{"compound": "K2Cd2Ge2O7", "space_group": "P-31m, No. 162", "method": "PBE0, of the electrons alone, at long wavelengths", "birefringence": 0.027, "refractive index n": 1.799}
{"compound": "Mg2HgTe3", "space_group": "Imm2", "system": "temperature: 600, bands: hse06, carriers: holes, doping: 19", "method": "phonons at Γ and the response to a field (r²SCAN+rVV10)", "relative permittivity εr (static, AMSET input)": 10.6, "effective polar phonon frequency in energy units [meV]": 16}
{"compound": "TaSbO4", "space_group": "P-1, No. 2", "system": "temperature: 300", "method": "Boltzmann equation in the hybrid HSE06", "direction-averaged lattice thermal conductivity κ_lat at room temperature from the HSE06 phonon BTE [W m⁻¹ K⁻¹]": 1.44, "smallest eigenvalue of κ_lat (HSE06, phonon BTE, T = 300 K) [W m⁻¹ K⁻¹]": 1.28, "κL,max/κL,min at room temperature (HSE06, BTE)": 1.24, "HSE06 mean relative line width of the phonon modes at room temperature from the Peierls-Boltzmann equation [%]": 7.59, "off-diagonal fraction κOD/κL at room temperature from phonon Boltzmann transport at the HSE06 level [%]": 45.39}
{"compound": "YMgTl", "space_group": "P-62m, No. 189", "method": "r2SCAN", "volumetric mass density [g cm⁻³]": 6.96, "formation energy with respect to competing phases [meV per atom]": -128, "cohesive energy (E_coh) [eV per atom]": 3.10, "N(EF) [per eV per atom]": 0.10}